Relaxed structures from a DFT study of Si on C's site near the interface of SiO2 on 4H-SiC(11-20)

They can include metastable forms and reference structures, such as a clean host or a free molecule. Learned potentials proposed many of the starting structures, and made any amorphous part.

A periodic cell (C159H8O114Si213), relaxed in HSE06:
494
Lattice="10.6618 10.0772 0 -10.6618 10.0772 0 0.455 0.5969 26.1351" pbc="T T T"
C -2.563 12.19 0.544
C 8.103 12.191 0.54
C -4.251 9.521 0.642
C 6.419 9.519 0.621
Si -7.859 10.226 0.632
Si 2.796 10.232 0.627
C -7.835 12.15 0.6
C 2.823 12.153 0.591
Si 4.569 5.19 0.735
C -6.113 7.073 0.66
C 4.553 7.078 0.664
Si -4.321 7.621 0.678
Si 6.346 7.62 0.675
Si -2.549 10.288 0.739
Si 8.12 10.288 0.729
Si 4.572 15.261 0.725
Si 1.025 2.635 0.787
C 0.937 4.531 0.792
C -4.324 4.596 0.832
Si -0.738 5.352 0.8
C -0.61 7.22 0.754
C -9.58 9.513 0.762
C 1.075 9.514 0.752
Si 1.022 12.714 0.776
Si -4.334 12.806 0.789
Si 6.33 12.804 0.779
C 0.935 14.609 0.79
C -4.327 14.675 0.838
Si -0.739 15.43 0.801
C -0.611 17.299 0.752
Si 1.177 7.671 0.897
Si 1.174 17.747 0.904
Si -1.639 2.729 2.147
Si -1.642 12.807 2.147
Si 0.131 0.172 2.232
C -3.388 7.108 2.23
C 7.276 7.108 2.23
Si -1.612 7.772 2.244
C -6.985 9.615 2.203
C 3.675 9.617 2.192
C -1.645 9.658 2.243
C 9.02 9.659 2.237
Si -5.212 10.225 2.181
Si 0.126 10.249 2.227
Si 5.451 10.225 2.163
Si -6.963 12.744 2.197
Si 3.698 12.745 2.186
C 3.687 14.628 2.244
Si -1.611 17.85 2.242
C 0.122 2.056 2.277
C -1.632 4.62 2.279
C 3.687 4.551 2.253
Si -3.408 5.225 2.318
Si 1.915 5.163 2.298
Si -6.94 7.711 2.253
Si 3.723 7.714 2.25
C -5.2 12.113 2.273
C 0.119 12.133 2.267
C 5.462 12.113 2.262
C -1.633 14.698 2.28
Si 1.914 15.239 2.296
Si -3.41 15.303 2.323
C 1.988 7.033 2.377
C 1.988 17.108 2.381
C -4.301 9.618 3.736
C 6.363 9.618 3.721
Si 2.803 10.247 3.739
C -7.865 12.137 3.749
C 2.795 12.139 3.736
C -2.527 12.167 3.727
C 8.137 12.167 3.725
Si 1.017 2.682 3.804
C -4.309 4.573 3.817
C 1.022 4.564 3.826
Si -0.745 5.215 3.812
Si 4.582 5.201 3.789
C -6.044 7.101 3.775
C -0.74 7.116 3.787
C 4.619 7.1 3.77
Si -4.278 7.734 3.77
Si 1.04 7.722 3.825
Si 6.386 7.734 3.767
C -9.628 9.61 3.768
C 1.031 9.612 3.762
Si -7.857 10.246 3.753
Si -2.532 10.275 3.767
Si 8.133 10.274 3.761
Si -4.308 12.761 3.792
Si 1.014 12.759 3.795
Si 6.355 12.761 3.782
C 1.02 14.64 3.823
C -4.309 14.651 3.824
Si -0.747 15.292 3.813
Si 4.583 15.279 3.781
C -0.739 17.193 3.786
Si 1.042 17.798 3.828
Si 0.142 0.171 5.309
C 0.136 2.061 5.333
Si -1.638 2.696 5.293
C -1.636 4.583 5.332
C 3.693 4.576 5.325
Si -3.412 5.211 5.335
Si 1.921 5.207 5.343
C -3.401 7.107 5.309
C 1.93 7.103 5.347
C 7.264 7.106 5.309
Si -6.955 7.727 5.305
Si -1.632 7.738 5.315
Si 3.707 7.727 5.295
C -6.966 9.616 5.293
C -1.644 9.629 5.3
C 3.695 9.616 5.271
C 9.024 9.627 5.296
Si -5.193 10.248 5.29
Si 0.136 10.249 5.303
Si 5.471 10.247 5.274
C -5.194 12.14 5.323
C 0.13 12.139 5.324
C 5.468 12.139 5.311
Si -6.971 12.763 5.298
Si -1.641 12.774 5.294
Si 3.69 12.765 5.283
C -1.638 14.66 5.336
C 3.694 14.655 5.313
Si -3.413 15.288 5.342
Si 1.92 15.283 5.339
C 1.931 17.178 5.348
Si -1.629 17.814 5.316
C -6.066 7.107 6.834
C -0.741 7.111 6.847
C 4.596 7.104 6.82
Si -4.296 7.733 6.838
Si 6.371 7.731 6.838
C -9.626 9.619 6.846
C -4.303 9.621 6.831
C 1.025 9.623 6.84
C 6.364 9.619 6.814
Si -7.851 10.249 6.837
Si -2.53 10.257 6.837
Si 2.804 10.253 6.804
Si 8.14 10.253 6.832
C -7.856 12.143 6.84
C -2.532 12.15 6.837
C 2.799 12.147 6.817
C 8.135 12.147 6.834
Si 6.358 12.768 6.846
Si 4.589 15.291 6.846
C -0.735 17.186 6.849
Si 1.029 2.691 6.866
C -4.3 4.579 6.861
C 1.032 4.58 6.874
Si -0.742 5.214 6.859
Si 4.587 5.21 6.859
Si 1.034 7.734 6.864
Si -4.306 12.769 6.86
Si 1.022 12.769 6.857
C -4.302 14.658 6.873
C 1.029 14.656 6.87
Si -0.744 15.291 6.863
Si 1.041 17.808 6.866
Si 3.703 7.734 8.336
C 3.694 9.625 8.325
Si 5.472 10.252 8.349
C 0.143 2.07 8.408
Si -1.634 2.694 8.378
C -1.63 4.582 8.385
C 3.7 4.581 8.403
Si -3.406 5.213 8.388
Si 1.926 5.215 8.406
C -3.409 7.108 8.37
C 1.925 7.112 8.397
C 7.264 7.108 8.375
Si -6.951 7.728 8.37
Si -1.641 7.737 8.372
C -6.958 9.618 8.373
C -1.646 9.625 8.37
C 9.036 9.622 8.365
Si -5.187 10.252 8.377
Si 0.126 10.258 8.377
C -5.191 12.147 8.4
C 5.467 12.146 8.379
C 0.127 12.15 8.396
Si -6.968 12.77 8.382
Si -1.645 12.774 8.383
Si 3.69 12.78 8.351
C -1.635 14.661 8.394
C 3.701 14.663 8.377
Si -3.409 15.292 8.402
Si 1.925 15.288 8.399
C 1.938 17.183 8.391
Si -1.621 17.811 8.38
Si 0.15 20.33 8.384
Si 2.783 10.295 9.829
C -4.288 4.578 9.923
C 1.041 4.586 9.944
Si -0.734 5.219 9.911
Si 4.591 5.216 9.945
C -6.056 7.096 9.893
C -0.754 7.112 9.895
C 4.605 7.104 9.852
Si -4.285 7.729 9.909
Si 1.002 7.742 9.914
Si 6.382 7.736 9.908
C -9.613 9.625 9.917
C -4.302 9.622 9.917
C 1.015 9.635 9.91
C 6.376 9.621 9.878
Si -7.844 10.249 9.913
Si -2.527 10.253 9.912
Si 8.155 10.252 9.898
C -7.853 12.147 9.914
C -2.533 12.148 9.925
C 8.14 12.148 9.915
C 2.783 12.17 9.864
Si -4.308 12.774 9.945
Si 1.014 12.777 9.938
Si 6.362 12.768 9.918
C -4.295 14.665 9.946
C 1.032 14.66 9.939
Si -0.739 15.291 9.923
Si 4.596 15.278 9.917
C -0.709 17.184 9.904
Si 1.059 17.808 9.922
Si 1.034 2.699 9.951
Si 3.596 7.827 11.236
C 3.675 9.688 11.303
Si -1.628 2.707 11.446
C -1.61 4.589 11.443
C -3.371 7.102 11.436
C 1.871 7.122 11.442
C 7.331 7.109 11.422
Si -6.938 7.707 11.422
Si -1.602 7.736 11.445
C -1.64 9.625 11.445
C 9.074 9.629 11.415
Si 5.481 10.258 11.397
C 5.464 12.145 11.449
Si 3.68 12.737 11.411
C 3.706 14.624 11.449
Si -1.561 17.817 11.439
C 0.14 2.088 11.512
C 3.706 4.594 11.499
Si -3.391 5.204 11.454
Si 1.934 5.232 11.481
C -6.961 9.6 11.45
Si -5.203 10.256 11.455
Si 0.141 10.251 11.472
C -5.204 12.154 11.492
C 0.123 12.152 11.507
Si -6.978 12.774 11.453
Si -1.648 12.77 11.465
C -1.623 14.657 11.462
Si -3.404 15.295 11.481
Si 1.943 15.278 11.47
C 1.952 17.175 11.45
Si 0.17 20.341 11.455
C -5.996 7.018 12.89
Si -4.268 7.73 12.946
C 6.472 9.708 12.895
Si 2.821 10.153 12.904
Si 8.196 10.274 12.938
C -7.907 12.106 12.924
C 2.759 12.052 12.893
C -4.271 4.551 13.002
Si -0.7 5.233 12.962
C -0.702 7.11 12.985
Si 6.604 7.846 12.965
C -9.63 9.616 12.997
C -4.342 9.624 12.983
C 1.033 9.601 13.018
Si -7.869 10.225 12.985
Si -2.567 10.23 12.973
C -2.57 12.132 13
C 8.133 12.156 12.974
Si 6.353 12.741 13.006
C -4.301 14.682 13.046
C 1.102 14.674 13.042
Si 4.612 15.212 12.99
Si -0.692 15.298 12.97
C -0.672 17.184 12.992
Si 1.106 17.814 13.002
Si 1.041 2.733 13.07
C 1.096 4.634 13.056
Si 4.527 5.119 13.143
Si 1.086 7.731 13.068
Si -4.328 12.779 13.053
Si 1.041 12.767 13.057
Si 4.459 7.461 13.203
C 3.961 9.226 14.093
Si -1.659 2.739 14.432
Si -6.782 7.666 14.389
C -1.662 9.546 14.44
C 9.043 9.566 14.441
Si 5.531 10.156 14.436
Si 3.584 12.624 14.404
Si -1.661 12.801 14.447
C -1.621 4.615 14.469
Si -3.377 5.279 14.483
C -3.396 7.139 14.497
C 7.359 7.171 14.543
Si -1.647 7.693 14.484
C -6.921 9.509 14.483
Si 0.057 10.19 14.521
C 5.357 12.056 14.509
Si -7.096 12.606 14.481
C -1.606 14.684 14.486
Si -3.361 15.389 14.514
C 2.101 17.264 14.523
Si -1.557 17.783 14.54
Si 0.081 20.302 14.502
C 0.083 2.044 14.601
Si 1.986 5.303 14.642
Si -5.192 10.21 14.58
C -5.287 12.11 14.588
C 0.083 12.092 14.597
C 3.742 14.529 14.568
Si 2.021 15.377 14.583
C 3.681 4.409 14.676
C 1.964 7.186 14.717
H -2.149 9.92 15.348
H 8.534 9.955 15.33
Si 3.491 8.131 15.415
H -7.775 12.011 15.648
H 2.901 12.092 15.604
O -5.887 7.244 15.725
O -4.227 4.954 15.838
O 0.933 4.969 15.837
O -0.914 6.93 15.806
O -7.568 9.445 15.794
O -4.44 9.445 15.829
O 6.239 9.474 15.759
O 5.484 12.691 15.814
O 1.005 15.099 15.816
O -0.854 16.997 15.846
O 0.604 19.541 15.847
Si -0.656 5.293 15.911
O 4.821 7.308 15.933
O 0.489 9.455 15.92
O 8.457 12.41 15.942
O -5.154 12.752 15.889
O -4.255 15.104 15.857
Si -0.596 15.379 15.909
O 0.331 2.406 16.005
Si -4.357 7.801 15.969
Si 6.379 7.843 15.989
O -2.174 12.413 15.973
O 0.366 12.495 15.98
Si -5.672 14.327 16.027
Si 5.003 14.282 15.964
Si 1.809 18.465 15.952
Si 1.272 8.085 16.289
O 2.744 8.732 16.699
Si -0.991 2.797 16.939
Si -0.936 12.876 16.942
O -1.1 4.417 17.208
O -1.013 14.496 17.214
O 1.673 17.683 17.346
O -3.711 7.457 17.421
O 7.064 7.535 17.425
O 4.363 14.571 17.402
O 4.345 4.596 17.452
O 0.926 7.272 17.651
O -1.001 2.078 18.35
O -0.927 12.145 18.348
Si -3.539 8.08 18.92
Si 7.087 8.127 18.942
Si 1.644 17.871 18.946
Si 4.448 4.334 19.032
O -2.14 8.899 19.003
Si 4.514 14.295 18.977
Si 1.433 7.697 19.139
O 5.642 8.853 19.077
O -4.881 8.956 19.125
O 8.448 9.005 19.071
O 3.027 7.955 19.229
O -7.474 8.104 19.295
O 3.976 12.832 19.315
O -6.739 12.943 19.349
O 0.49 18.955 19.289
O 6.069 14.373 19.381
O 0.517 8.979 19.507
O -4.669 14.524 19.458
O 3.61 10.362 19.588
O -6.866 10.484 19.637
Si 4.198 8.902 19.806
O 3.676 15.376 19.811
O 1.339 16.54 19.822
Si -1.357 2.127 19.921
O 3.552 5.37 19.858
Si -6.299 9.024 19.88
Si -1.385 12.248 19.892
O -2.928 12.663 20.011
Si -0.909 19.313 20.021
Si -0.966 9.268 20.073
O 1.189 6.48 20.181
O -3.469 7.045 20.151
O 7.2 7.095 20.169
Si 3.26 11.753 20.249
O 7.754 12.533 20.156
O 1.689 1.906 20.312
Si -7.371 11.826 20.291
O 1.678 12.049 20.275
O -1.146 10.797 20.51
O 9.698 10.767 20.491
Si -3.827 13.828 20.648
O -0.514 13.3 20.745
Si 6.837 13.751 20.662
O -0.489 3.201 20.751
Si 2.431 15.775 20.754
Si 2.374 5.662 20.926
Si 0.97 13.058 21.316
Si 0.969 2.901 21.362
O -2.967 4.84 21.354
O -1.071 8.451 21.444
O 4.426 8.563 21.37
O -6.091 8.654 21.435
O 1.736 14.473 21.388
O -2.94 14.961 21.356
O -0.957 18.501 21.406
O 1.765 4.293 21.491
Si -3.517 6.33 21.6
Si -3.49 16.448 21.612
O 3.714 11.768 21.797
O -6.954 11.875 21.846
O -4.824 13.278 21.764
O 5.772 13.277 21.754
O 3 16.68 21.975
O -5.042 6.352 22.149
O 5.655 6.38 22.179
O 3.018 6.485 22.161
Si 4.372 7.335 22.414
Si -6.286 7.359 22.381
Si 4.973 12.239 22.672
Si -5.663 12.29 22.698
O 0.967 2.23 22.844
O -2.602 6.972 22.768
O 1.004 12.396 22.8
O -2.553 17.091 22.756
Si -1.675 18.439 22.842
Si -1.749 8.336 22.886
O -4.79 10.999 23.045
O 5.897 10.981 23.017
O -2.748 9.543 23.228
O 7.993 9.584 23.162
O -6.296 7.863 23.912
O 4.412 7.913 23.916
O -0.57 8.266 23.998
Si -3.502 10.746 23.981
Si 7.191 10.74 23.951
O -2.597 12.093 23.966
O 8.069 12.103 23.959
O 4.496 12.952 24.03
O -0.524 18.363 23.982
O -0.62 3.76 24.082
O -6.111 13.014 24.055
O -0.632 13.839 24.075
Si 0.847 3.1 24.199
Si 0.852 13.215 24.181
O 2.214 3.983 24.368
O 2.214 14.105 24.365
O -3.066 4.555 24.466
O -3.071 14.63 24.469
Si -2.019 3.298 24.775
Si -2.024 13.371 24.777
Si 3.635 3.665 25.146
Si 3.633 13.734 25.129
Si -6.712 8.338 25.386
Si 3.962 8.353 25.39
Si -0.37 8.975 25.428
O -4.202 10.5 25.444
O 6.483 10.47 25.409
Si -0.356 19.057 25.423
Si -2.888 5.788 25.529
O -3.21 7.409 25.49
O 7.452 7.406 25.488
O 0.959 9.947 25.547
O -6.799 9.975 25.493
O 3.869 9.989 25.492
O 9.152 10.111 25.545
O 4.329 15.153 25.541
Si -2.89 15.864 25.533
O 4.303 5.095 25.559
O -1.519 10.11 25.557
O 0.763 12.528 25.648
O 0.97 20.028 25.555
O 0.75 2.44 25.676
O -1.281 5.645 25.702
O 2.476 7.745 25.715
H 6.014 12.969 25.745
O -1.283 15.72 25.703
O 2.465 17.813 25.722
H -4.654 12.976 25.758
H 1.917 5.524 26.055
H 1.913 15.604 26.054

A periodic cell (C159H8O114Si213, charge -1, net moment 1 μB), relaxed in HSE06:
494
Lattice="10.6618 10.0772 0 -10.6618 10.0772 0 0.455 0.5969 26.1351" pbc="T T T"
C -2.563 12.19 0.545
C 8.102 12.19 0.541
C -4.252 9.521 0.642
C 6.418 9.518 0.624
Si -7.859 10.225 0.634
Si 2.796 10.23 0.629
C -7.834 12.149 0.598
C 2.823 12.151 0.591
Si 4.57 5.19 0.737
C -6.114 7.071 0.66
C 4.552 7.078 0.664
Si -4.322 7.62 0.678
Si 6.346 7.619 0.678
Si -2.549 10.287 0.741
Si 8.119 10.287 0.733
Si 4.571 15.258 0.726
Si 1.024 2.633 0.784
C 0.937 4.529 0.79
C -4.325 4.595 0.833
Si -0.738 5.351 0.801
C -0.609 7.219 0.753
C -9.58 9.512 0.764
C 1.075 9.512 0.753
Si 1.022 12.713 0.777
Si -4.334 12.806 0.79
Si 6.329 12.802 0.78
C 0.934 14.608 0.791
C -4.327 14.675 0.839
Si -0.74 15.429 0.804
C -0.612 17.298 0.756
Si 1.177 7.669 0.896
Si 1.173 17.746 0.908
Si -1.64 2.728 2.149
Si 0.13 0.171 2.235
C -3.388 7.107 2.229
C 7.275 7.107 2.233
Si -1.612 7.77 2.244
C -6.985 9.614 2.203
C 3.675 9.616 2.194
C -1.645 9.657 2.243
C 9.019 9.658 2.24
Si -5.212 10.224 2.182
Si 0.127 10.247 2.229
Si 5.45 10.223 2.167
Si -6.963 12.743 2.197
Si 3.697 12.742 2.188
Si -1.642 12.805 2.15
C 3.686 14.626 2.244
Si -1.613 17.849 2.247
C 0.121 2.055 2.275
C -1.632 4.619 2.279
C 3.687 4.55 2.253
Si -3.409 5.223 2.319
Si 1.915 5.161 2.298
Si -6.94 7.71 2.254
Si 3.722 7.712 2.253
C -5.2 12.112 2.273
C 0.119 12.131 2.267
C 5.461 12.112 2.262
C -1.634 14.696 2.282
Si 1.913 15.237 2.298
Si -3.41 15.302 2.326
C 1.988 7.031 2.377
C 1.988 17.106 2.383
C -4.301 9.616 3.735
C 6.361 9.616 3.725
Si 2.803 10.244 3.745
C -7.865 12.136 3.747
C 2.794 12.136 3.737
C -2.527 12.165 3.727
C 8.136 12.165 3.724
Si 1.016 2.68 3.803
C -4.309 4.571 3.816
C 1.022 4.562 3.824
Si -0.746 5.213 3.813
Si 4.582 5.199 3.792
C -6.044 7.098 3.774
C -0.74 7.114 3.785
C 4.618 7.099 3.773
Si -4.278 7.732 3.77
Si 1.041 7.72 3.827
Si 6.384 7.732 3.773
C -9.629 9.608 3.768
C 1.031 9.609 3.763
Si -7.858 10.244 3.754
Si -2.532 10.273 3.769
Si 8.131 10.272 3.766
Si -4.308 12.76 3.794
Si 1.014 12.756 3.797
Si 6.354 12.758 3.785
C -4.309 14.649 3.825
C 1.019 14.637 3.823
Si -0.747 15.29 3.816
Si 4.582 15.276 3.782
C -0.741 17.191 3.789
Si 1.04 17.796 3.831
Si 0.14 0.169 5.312
C 0.134 2.059 5.33
Si -1.639 2.693 5.294
C -1.637 4.58 5.33
C 3.693 4.574 5.323
Si -3.412 5.208 5.336
Si 1.921 5.205 5.344
C -3.4 7.105 5.307
C 1.93 7.1 5.346
C 7.261 7.105 5.313
Si -6.956 7.725 5.306
Si -1.631 7.735 5.316
Si 3.706 7.725 5.304
C -6.967 9.614 5.291
C -1.643 9.626 5.3
C 3.694 9.614 5.277
C 9.021 9.625 5.298
Si -5.193 10.246 5.291
Si 0.137 10.246 5.308
Si 5.469 10.244 5.282
C -5.194 12.138 5.322
C 0.13 12.136 5.324
C 5.467 12.137 5.312
Si -6.972 12.762 5.298
Si -1.641 12.772 5.297
Si 3.689 12.762 5.287
C -1.639 14.658 5.336
C 3.693 14.652 5.312
Si -3.414 15.287 5.347
Si 1.919 15.28 5.341
C 1.93 17.176 5.348
Si -1.631 17.811 5.321
C -6.066 7.103 6.83
C -0.74 7.108 6.845
C 4.593 7.102 6.829
Si -4.296 7.73 6.837
Si 6.367 7.729 6.848
C -9.629 9.616 6.845
C -4.303 9.619 6.828
C 1.026 9.62 6.841
C 6.361 9.617 6.821
Si -7.853 10.246 6.837
Si 2.805 10.249 6.817
Si -2.53 10.254 6.839
Si 8.136 10.25 6.838
C -7.857 12.14 6.835
C -2.532 12.147 6.837
C 2.799 12.143 6.819
C 8.134 12.144 6.832
Si 4.589 15.287 6.846
Si 1.027 2.688 6.866
C -4.301 4.576 6.859
C 1.032 4.577 6.871
Si -0.742 5.212 6.859
Si 4.586 5.208 6.862
Si 1.036 7.731 6.868
Si -4.307 12.768 6.861
Si 1.022 12.766 6.86
Si 6.356 12.764 6.85
C -4.302 14.656 6.874
C 1.029 14.654 6.869
Si -0.746 15.289 6.867
C -0.738 17.184 6.851
Si 1.038 17.805 6.869
C 3.692 9.622 8.338
C 0.139 2.066 8.403
Si -1.636 2.691 8.379
C -1.631 4.579 8.382
C 3.7 4.577 8.397
Si -3.405 5.211 8.387
Si 1.926 5.212 8.406
C -3.407 7.105 8.364
C 1.925 7.108 8.396
C 7.258 7.107 8.384
Si -6.952 7.724 8.367
Si -1.638 7.734 8.373
Si 3.702 7.731 8.36
C -6.959 9.612 8.367
C -1.644 9.623 8.369
C 9.03 9.62 8.368
Si -5.188 10.249 8.376
Si 5.47 10.248 8.364
Si 0.13 10.255 8.383
C -5.192 12.144 8.396
C 0.129 12.148 8.396
C 5.467 12.144 8.381
Si -6.969 12.766 8.379
Si -1.644 12.771 8.386
Si 3.69 12.775 8.357
C -1.636 14.659 8.394
C 3.702 14.66 8.375
Si -3.411 15.291 8.408
Si 1.925 15.286 8.401
C 1.936 17.18 8.389
Si -1.627 17.808 8.387
Si 0.144 20.327 8.386
Si 1.033 2.693 9.948
C -4.287 4.579 9.918
C 1.041 4.58 9.936
Si -0.732 5.216 9.909
Si 4.587 5.211 9.948
C -6.054 7.097 9.885
C -0.751 7.108 9.891
C 4.593 7.104 9.879
Si -4.283 7.729 9.903
Si 1.009 7.739 9.92
Si 6.372 7.732 9.928
C -9.621 9.619 9.915
C -4.3 9.618 9.91
C 1.017 9.632 9.912
C 6.367 9.621 9.894
Si -7.85 10.239 9.907
Si 8.144 10.249 9.906
Si -2.525 10.25 9.914
Si 2.789 10.284 9.858
C -7.86 12.126 9.897
C -2.532 12.145 9.923
C 8.137 12.146 9.913
C 2.787 12.166 9.868
Si -4.307 12.771 9.946
Si 1.018 12.774 9.942
Si 6.359 12.767 9.925
C -4.296 14.661 9.946
C 1.034 14.659 9.936
Si -0.739 15.289 9.925
Si 4.599 15.281 9.914
C -0.715 17.182 9.906
Si 1.053 17.805 9.922
Si 3.607 7.818 11.315
C 3.67 9.685 11.345
Si -1.629 2.704 11.445
C -1.608 4.587 11.437
Si -3.386 5.211 11.447
C -3.368 7.106 11.425
C 1.871 7.114 11.441
C 7.321 7.11 11.439
Si -6.938 7.707 11.416
Si -1.598 7.735 11.442
C -6.961 9.596 11.443
C -1.636 9.621 11.441
C 9.061 9.627 11.42
Si 5.467 10.257 11.427
Si -6.983 12.746 11.435
Si 3.681 12.753 11.413
C 3.71 14.638 11.441
C 1.952 17.177 11.445
Si -1.576 17.815 11.445
C 0.139 2.084 11.506
C 3.695 4.538 11.463
Si 1.941 5.223 11.476
Si -5.199 10.25 11.45
Si 0.145 10.252 11.477
C -5.2 12.14 11.484
C 0.126 12.155 11.504
C 5.463 12.152 11.456
Si -1.644 12.767 11.465
C -1.621 14.655 11.458
Si -3.404 15.291 11.486
Si 1.944 15.281 11.469
Si 0.159 20.338 11.456
C -5.994 7.027 12.88
Si -4.264 7.734 12.937
C 6.435 9.706 12.926
Si 8.168 10.264 12.947
C -7.909 12.092 12.913
C 2.754 12.105 12.885
C -4.263 4.573 12.992
C 1.098 4.627 13.045
Si -0.694 5.234 12.957
C -0.704 7.111 12.979
Si 6.55 7.837 12.99
C -4.334 9.623 12.978
C 1.033 9.613 13.01
Si -7.873 10.219 12.978
Si -2.55 10.22 12.978
Si 2.818 10.213 12.952
C -2.554 12.113 12.998
C 8.132 12.153 12.969
Si -4.31 12.752 13.049
Si 6.362 12.768 13.006
C -4.268 14.629 13.039
C 1.098 14.688 13.038
Si 4.616 15.224 12.985
Si -0.694 15.303 12.967
C -0.674 17.186 12.986
Si 1.101 17.814 12.996
C 1.029 19.69 12.992
Si 1.044 2.73 13.063
Si 4.56 5.037 13.08
Si 1.089 7.74 13.065
Si 1.042 12.785 13.055
Si 4.45 7.268 13.255
C 3.855 9.572 14.284
Si -1.659 2.737 14.425
Si -6.783 7.667 14.38
C 9.042 9.565 14.438
Si 3.598 12.638 14.407
Si -1.653 12.799 14.444
C -1.618 4.612 14.461
Si -3.368 5.294 14.475
C -3.393 7.152 14.485
C 7.36 7.17 14.547
Si -1.64 7.693 14.486
C -6.921 9.507 14.475
C -1.644 9.545 14.45
Si 0.081 10.19 14.528
Si 5.509 10.233 14.486
C 5.393 12.129 14.519
Si -7.096 12.592 14.472
C -1.602 14.683 14.483
Si -3.364 15.387 14.511
C 2.099 17.27 14.516
Si -1.563 17.782 14.533
Si 0.077 20.302 14.494
C 0.084 2.042 14.594
Si 1.999 5.316 14.622
Si -5.191 10.205 14.571
C -5.284 12.097 14.578
C 0.091 12.096 14.595
C 3.749 14.559 14.562
Si 2.025 15.385 14.577
C 3.685 4.386 14.652
C 1.94 7.197 14.694
Si 3.551 8.14 15.305
H 8.535 9.949 15.329
H -2.138 9.919 15.354
H -7.773 11.976 15.63
H 2.908 12.157 15.62
O -5.889 7.247 15.717
O -4.223 5.005 15.837
O 0.941 4.973 15.818
O -0.951 6.915 15.811
O -7.566 9.443 15.789
O -4.443 9.445 15.825
O 6.293 9.518 15.757
O 5.512 12.756 15.827
O 1.012 15.104 15.813
O -0.844 17 15.836
O 0.606 19.548 15.843
Si -0.648 5.294 15.901
O 0.54 9.466 15.92
O 8.462 12.41 15.938
O -5.154 12.74 15.879
O -4.253 15.088 15.851
Si -0.591 15.383 15.901
Si 1.807 18.469 15.943
O 0.337 2.401 16
O 4.86 7.367 16.013
Si -4.357 7.801 15.958
Si 6.398 7.887 15.995
O -2.167 12.415 15.973
O 0.374 12.506 15.978
Si -5.674 14.319 16.002
Si 5.005 14.332 15.959
Si 1.334 8.086 16.273
O 2.809 8.629 16.687
Si -0.984 2.796 16.93
Si -0.927 12.884 16.935
O -1.085 4.415 17.202
O -1.006 14.503 17.211
O 1.672 17.689 17.341
O 4.346 4.575 17.436
O -3.728 7.467 17.423
O 7.13 7.579 17.42
O 4.366 14.621 17.403
O 0.91 7.298 17.642
O -1.002 2.08 18.346
O -0.916 12.157 18.346
Si -3.548 8.093 18.916
Si 7.112 8.152 18.935
Si 1.654 17.866 18.94
Si 4.45 4.331 19.014
O -2.143 8.9 19.003
Si 4.518 14.308 18.968
Si 1.427 7.714 19.121
O 5.655 8.854 19.076
O -4.881 8.984 19.135
O 8.46 9.051 19.096
O 3.023 7.96 19.257
O -7.458 8.081 19.286
O -6.665 12.916 19.344
O 3.955 12.851 19.296
O 0.508 18.954 19.301
O 6.076 14.353 19.372
O 0.518 9 19.51
O -4.677 14.571 19.471
O 3.625 10.375 19.565
O -6.919 10.465 19.655
O 3.509 5.335 19.83
Si 4.207 8.913 19.791
O 3.701 15.384 19.832
O 1.348 16.532 19.816
Si -1.342 2.137 19.918
Si -6.305 9.021 19.88
Si -1.388 12.261 19.882
O -2.929 12.695 19.987
Si -0.886 19.334 20.031
O -3.49 7.055 20.148
Si -0.968 9.28 20.067
O 1.172 6.498 20.169
O 7.235 7.116 20.163
Si 3.261 11.759 20.23
O 7.765 12.525 20.171
O 1.708 1.977 20.292
Si -7.36 11.839 20.286
O 1.675 12.04 20.275
O -1.171 10.807 20.503
O 9.748 10.79 20.501
Si -3.827 13.852 20.64
O -0.488 3.229 20.741
O -0.513 13.3 20.749
Si 6.844 13.746 20.658
Si 2.438 15.773 20.754
Si 2.36 5.685 20.909
O -2.968 4.847 21.343
Si 0.973 13.055 21.312
Si 0.969 2.94 21.358
O -1.072 8.467 21.443
O -6.094 8.65 21.436
O 4.441 8.598 21.366
O 1.744 14.467 21.381
O -2.934 14.977 21.355
O -0.941 18.522 21.416
O 1.74 4.34 21.524
Si -3.522 6.334 21.593
Si -3.479 16.468 21.599
O 3.721 11.776 21.779
O -6.948 11.889 21.843
O -4.808 13.285 21.765
O 5.782 13.28 21.758
O 2.994 16.678 21.983
O 3.03 6.512 22.128
O -5.042 6.35 22.157
O 5.665 6.407 22.162
Si -6.289 7.356 22.383
Si 4.38 7.361 22.397
Si 4.973 12.241 22.665
Si -5.655 12.301 22.694
O 0.968 2.244 22.831
O -2.601 6.975 22.758
O 1.007 12.397 22.8
O -2.545 17.1 22.755
Si -1.669 18.448 22.845
Si -1.751 8.34 22.881
O -4.79 11.006 23.045
O 5.894 10.983 23.019
O -2.753 9.541 23.233
O 7.995 9.59 23.167
O -6.298 7.862 23.914
O 4.41 7.918 23.91
O -0.574 8.267 23.997
Si -3.504 10.748 23.982
Si 7.188 10.743 23.953
O -2.596 12.093 23.969
O 8.068 12.105 23.961
O 4.489 12.95 24.024
O -0.522 18.365 23.988
O -0.62 3.761 24.084
O -6.104 13.023 24.052
O -0.632 13.838 24.076
Si 0.85 3.103 24.194
Si 0.853 13.215 24.181
O 2.217 3.985 24.369
O 2.213 14.107 24.367
O -3.065 4.555 24.466
O -3.069 14.631 24.471
Si -2.018 3.299 24.778
Si -2.024 13.371 24.78
Si 3.638 3.666 25.145
Si 3.633 13.732 25.129
Si -6.714 8.337 25.388
Si 3.963 8.353 25.387
Si -0.371 8.973 25.428
O -4.204 10.502 25.445
O 6.483 10.471 25.412
Si -0.356 19.057 25.429
Si -2.889 5.788 25.531
O -3.212 7.407 25.489
O 7.453 7.406 25.49
O 0.958 9.946 25.546
O -6.8 9.973 25.494
O 3.869 9.988 25.493
O 9.153 10.112 25.55
O 4.33 15.15 25.54
Si -2.889 15.864 25.535
O 4.304 5.097 25.56
O -1.52 10.109 25.558
O 0.764 12.527 25.647
O 0.97 20.028 25.558
O 0.754 2.438 25.669
O -1.282 5.645 25.702
O 2.477 7.744 25.713
H 6.013 12.969 25.745
O -1.282 15.72 25.705
O 2.463 17.812 25.724
H -4.653 12.977 25.759
H 1.915 5.523 26.054
H 1.912 15.603 26.055
